Crystal; System; Functional; Remark; BE(Ru 3d5/2) relative to the Fermi edge with single-line experimental calibration [eV]; Binding energy offset of the ruthenium 3d5/2 photoemission peak from the substrate's own peak [eV]
bare Ru(0001); "surface Ru atom (bonded to 9 Ru, and to C and O of the adsorbate; 0.1 Å above the adsorbate-free surface's top heavy atom) beside intact adsorbed butanal, coverage 0.99 per nm²"; RPBE ΔSCF on r²SCAN+rVV10 geometries; its lab check passed, but had no case like this; 279.79; -0.21